First-principles data

Task: estimate the r2SCAN + SOC result for orthorhombic Fe<sub>3</sub>Al<sub>2</sub> (space group Fdd2).
Answer: MAE density 0.44 MJ/m³, magnetocrystalline energy 0.058 meV per magnetic atom, magnetic anisotropy field H<sub>K</sub> 0.82 T, magnetic hardness parameter 0.56 and theoretical limit of the magnetic energy product (BH)_max 355 kJ/m³

Q: What does r2SCAN + SOC give for ZrCrP (space group P4/nmm)?
A: The MAE density is 0.31 MJ/m³ and the magnetocrystalline energy is 0.091 meV per magnetic atom.

Task: estimate the r2SCAN + SOC result for V4InAl (space group P4/mmm).
Answer: MAE density 0.077 MJ/m³ and magnetocrystalline energy 0.011 meV per magnetic atom

Task: estimate the r2SCAN + SOC result for orthorhombic CaFe<sub>2</sub>O<sub>4</sub> (space group Cmcm).
Answer: MAE density 0.0044 MJ/m³ and magnetocrystalline energy 0.0010 meV per magnetic atom